Calculated properties

Calculations on AlSbO3 (space group R3m) with G0W0 with the Bethe-Salpeter equation (from r²SCAN) yield a calculated optical band gap (G0W0-BSE) of 4.63 eV, a lowest direct excitonic transition energy from G₀W₀ and the Bethe–Salpeter equation of 4.63 eV and a calculated exciton binding energy included in the optical gap of 0.25 eV. Calculations on HgZn₇(O₂)₈ (space group R3̄) with G0W0 with the Bethe-Salpeter equation (from r²SCAN) yield a calculated optical band gap (G0W0-BSE) of 3.40 eV and a calculated exciton binding energy included in the optical gap of 0.79 eV. Calculations on CaMgSiO₄ olivine with G0W0 with the Bethe-Salpeter equation (from r²SCAN) yield a calculated optical band gap (G0W0-BSE) of 7.26 eV, a lowest direct excitonic transition energy from G₀W₀ and the Bethe–Salpeter equation of 7.26 eV and a calculated exciton binding energy included in the optical gap of 0.79 eV. With G0W0 with the Wannier-Mott model (from r²SCAN), we obtain for MgTiN2 (space group R-3m) (remark: estimated for the indirect exciton, with the direct one at 2.47 eV, and with the binding by the Wannier-Mott model) a calculated optical band gap (G0W0-BSE) of 1.29 eV. Calculations on ZnSnC₈O₈N₁₂H₂₀Cl₄ (space group P1̄) with G0W0 with the Bethe-Salpeter equation (from r²SCAN) yield a calculated optical band gap (G0W0-BSE) of 4.65 eV, a lowest direct excitonic transition energy from G₀W₀ and the Bethe–Salpeter equation of 4.66 eV and a calculated exciton binding energy included in the optical gap of 1.60 eV. With G0W0 with the Bethe-Salpeter equation (from r²SCAN), we obtain for CaSc₂O₄ (space group Pnma) a calculated optical band gap (G0W0-BSE) of 5.59 eV, a lowest direct excitonic transition energy from G₀W₀ and the Bethe–Salpeter equation of 5.59 eV and a calculated exciton binding energy included in the optical gap of 0.49 eV. Calculations on cristobalite-type BPO₄ (space group I4̄) with G0W0 with the Bethe-Salpeter equation (from r²SCAN) (remark: estimated for the indirect exciton, with the direct one at 10.22 eV) yield a calculated optical band gap (G0W0-BSE) of 9.95 eV. Calculations on NaLuO₂ (space group R3̄m) with G0W0 with the Bethe-Salpeter equation (from r²SCAN) yield a calculated optical band gap (G0W0-BSE) of 5.92 eV, a lowest direct excitonic transition energy from G₀W₀ and the Bethe–Salpeter equation of 5.92 eV and a calculated exciton binding energy included in the optical gap of 0.52 eV.